Computed values

a learned potential, at 300 K with vibrations, on a structure that the potential relaxed and DFT didn't predicts that Ca2MgN3Ni3 [C2/c, No. 15] has a volume at 300 K with vibrations by a learned potential of 14.05 Å³ per atom.